Simulation summary

We ran PBEsol + Landauer transport on the O-decorated Σ5 (210)[001] symmetric tilt grain boundary in bcc W (interstitial solute, N/A = 1.11 nm⁻²) (remark: the same calculation in r2SCAN missed its lab check on pure metals' clean boundaries; may not be converged) and found that its ΔRA relative to the clean boundary is -0.010 fΩ m², its RA is 1.32 fΩ m², its average electron reflection coefficient is 55.2 % and its Landauer–Büttiker conductance per unit area is 0.4184 ×10¹⁵ S/m².
We ran LDA + Landauer transport on manganese at the symmetric [-111] tilt boundary Σ7 (321) of bcc molybdenum (occupying Mo lattice sites, 2.69 solutes per nm²) (remark: the same calculation in r2SCAN missed its lab check on pure metals' clean boundaries; the solute changed the boundary's structure; the functionals differ widely on the added resistance; what a magnetic solute adds depends strongly on the functional; the functionals differ on the solute's moment; may not be converged; its magnetic state is unsure) and found that its ΔRA relative to the clean boundary is 0.013 fΩ m², its RA is 0.741 fΩ m², its average electron reflection coefficient is 48.1 % and its Landauer–Büttiker conductance per unit area is 0.6485 ×10¹⁵ S/m².
We ran PBEsol + Landauer transport on interstitial C at the Σ27 35.4° asymmetric GB (1 -4 1)/(-11 -4 5) in fcc Ir (stability rank 47 (of 148 sites, from the most stable down) by ML interatomic potential, 1.06 solute atoms per nm² of area) (remark: the same calculation in r2SCAN missed its lab check on pure metals' clean boundaries) and found that its ΔRA relative to the clean boundary is 0.057 fΩ m², its RA is 0.668 fΩ m², its 1 − T̄ for electrons incident from the (1 -4 1) grain (T̄ = mean transmission probability) is 58.1 %, its 1 − T̄ for electrons incident from the (-11 -4 5) grain (T̄ = mean transmission probability) is 57.4 % and its Landauer–Büttiker conductance per unit area is 0.8657 ×10¹⁵ S/m².